Computed values

Calculations on KFeCr2O8 (space group C2/m) (+2% biaxial strain in the (001) plane, other dimensions held) with PBE yield a net magnetic moment μ of 0.4 μB/atom.
With PBEsol, we obtain for cubic CoCuAl (space group F-43m, cubic) (remark: doubtful) a net magnetic moment μ of 0.2 μB/atom.
With r2SCAN, we obtain for trigonal InVCSn (space group P3m1, trigonal) (at 1.5 gigapascals) a net magnetic moment μ of 0.4 μB/atom.
Calculations on rhombohedral InMnH3 (space group R3m, rhombohedral) with HSEsol yield a net magnetic moment μ of 0.2 μB/atom.
With r2SCAN, we obtain for W2IrCo5 (space group Amm2) (on the lattice of Ta2IrCo5) a net magnetic moment μ of 0.4 μB/atom.
With BLYP, we obtain for tetragonal Bi2RuAlO6 (space group P4/mmm, tetragonal) a net magnetic moment μ of 0.1 μB/atom.
With PBE, we obtain for ilmenite-type manganese metastannate (ε_biax = -1.5% in the (0001) plane) a net magnetic moment μ of 0.0 μB/atom.
Calculations on rhombohedral YCrO3 (yttrium chromite) (space group R-3c, rhombohedral) ((0001) in-plane biaxial strain of -1.5%, no out-of-plane cell relaxation) with LDA yield a net magnetic moment μ of 0.0 μB/atom.
With PBEsol, we obtain for tetragonal Ni2Cu (space group I4/mmm, tetragonal) ((001) in-plane biaxial strain of +2%, no out-of-plane cell relaxation) a net magnetic moment μ of 0.3 μB/atom.
With PBE+U, we obtain for KCr3Mn4O12 (space group Im-3) a net magnetic moment μ of 1.1 μB/atom.
With PBE, we obtain for α-manganese sulfate (ε_biax = -0.75% in the (100) plane) a net magnetic moment μ of 0.8 μB/atom.
Experimentally, unstrained Co (P63/mmc) has a saturation moment per atom of 1.73 μB (bulk value). With PBE, we obtain for hcp cobalt (space group P6_3/mmc, hexagonal) ((0001) in-plane biaxial strain of +2%, no out-of-plane cell relaxation) a net magnetic moment μ of 1.6 μB/atom.